1. reconstructed fluorinated β-Ga2O3(010) with terminal and bridging F, after replacing 0.7 O per nm² by 2 F each, removal of one surface atom as GaF3(g), A = 1.37 nm² per surface cell: HSE06//r2SCAN+rVV10 (remark: not checked against measurements; a rebuilt layer, which a real surface needn't reach; an upper bound) removal energy (at the easiest site found, with any ligands taken from the surface) 3.67 eV
2. rearranged form of hydroxylated hexagonal La2O3(0001), with OH, after adsorbing 3.3 HCl per nm², removal of one surface atom as H2O(g), 1.20 nm² cell: rev-vdW-DF2//r2SCAN+rVV10 (remark: not checked against measurements; a rebuilt layer, which a real surface needn't reach; an upper bound) removal energy (at the easiest site found, with any ligands taken from the surface) 1.71 eV
3. initially bare GaAs(110), after adsorbing 13.3 Cl per nm², removal of one surface atom as GaCl2(g), 1.35 nm² cell: HSE06//r2SCAN+rVV10 (remark: not checked against measurements; a rebuilt layer, which a real surface needn't reach; an upper bound) removal energy (at the easiest site found, with any ligands taken from the surface) 2.54 eV
4. tetragonal SrTiO3(001) (TiO2 termination), clean at the outset, carrying 9.9 adsorbed HCl per nm², removal of one surface atom as SrCl2(g), A = 1.21 nm² per surface cell: rev-vdW-DF2//r2SCAN+rVV10 (remark: not checked against measurements; a rebuilt layer, which a real surface needn't reach; an upper bound) removal energy (at the easiest site found, with any ligands taken from the surface) 3.58 eV
5. HBr-adsorbed a-InGaZnO4 (7.7 HBr/nm², initially bare surface), removal of one surface atom as GaBr3(g), A = 1.16 nm² per surface cell: r2SCAN+rVV10 (remark: not checked against measurements; a rebuilt layer, which a real surface needn't reach; an upper bound; one patch of a glass that a learned potential made) removal energy (at the easiest site found, with any ligands taken from the surface) 5.03 eV
6. H/ZrN(100) with 28.6 H atoms nm⁻² adsorbed on the originally clean surface, removal of one surface atom as Zr(g), A = 0.84 nm² per surface cell: RPBE//r2SCAN+rVV10 (remark: not checked against measurements; a rebuilt layer, which a real surface needn't reach; an upper bound) removal energy (at the easiest site found, with any ligands taken from the surface) 8.43 eV
7. rutile SnO2(110) hydroxylated with 4.7 terminal + 4.7 bridging OH nm⁻², with 4.7 OH nm⁻² exchanged for Br, removal of one surface atom as SnBr4(g), A = 1.29 nm² per surface cell: RPBE//r2SCAN+rVV10 (remark: not checked against measurements; an upper bound; sensitive to the slab's thickness) removal energy (at the easiest site found, with any ligands taken from the surface) 1.61 eV
8. alpha-cristobalite SiO2(101) initially bearing 4.9 × 10¹⁴ F/cm², with one O replaced by 2 F at each of 1.8 × 10¹⁴ sites/cm², removal of one surface atom as SiF4(g), A = 1.63 nm² per surface cell: HSE06//r2SCAN+rVV10 (remark: not checked against measurements; an upper bound) removal energy (at the easiest site found, with any ligands taken from the surface) 1.78 eV
9. AlN(0001) with 75% of the surface Al atoms terminated by OH and 25% by H2O, after adsorption of 6.0 HF/nm², removal of one surface atom as NH3(g), A = 1.00 nm² per surface cell: rev-vdW-DF2//r2SCAN+rVV10 (remark: not checked against measurements; a rebuilt layer, which a real surface needn't reach; an upper bound; the polar slab has an unscreened field; the starting surface has a lower form) removal energy (at the easiest site found, with any ligands taken from the surface) 0.73 eV
10. rearranged bare-surface C54-TiSi2(001) with 15.3 Br atoms per nm² adsorbed, removal of one surface atom as SiBr4(g), A = 1.57 nm² per surface cell: rev-vdW-DF2//r2SCAN+rVV10 (remark: not checked against measurements; a lower structure may exist; a rebuilt layer, which a real surface needn't reach; an upper bound; r2SCAN+rVV10's magnetism here may be an artefact) removal energy (at the easiest site found, with any ligands taken from the surface) 0.35 eV
11. initially bare Si(111), with adatoms and rest atoms (2×2), after adsorbing 10.4 Cl per nm², removal of one surface atom as SiCl2(g), 1.53 nm² cell: HSE06//r2SCAN+rVV10 (remark: not checked against measurements; a rebuilt layer, which a real surface needn't reach; an upper bound) removal energy (at the easiest site found, with any ligands taken from the surface) 1.36 eV
12. rearranged a-Si3N4 with F and NH, loaded with 1.7 adsorbed HF per nm², removal of one surface atom as NH3(g), A = 1.16 nm² per surface cell: HSE06//r2SCAN+rVV10 (remark: not checked against measurements; a rebuilt layer, which a real surface needn't reach; an upper bound; one patch of a glass that a learned potential made) removal energy (at the easiest site found, with any ligands taken from the surface) 3.35 eV